formula & system & functional & average DOS within approximately ±0.2 eV of the Fermi level [states/eV per atom] \\
\hline
AgAuGaSc & (110) film, film thickness ~9 Å & HSE06 hybrid DFT & 0.361 \\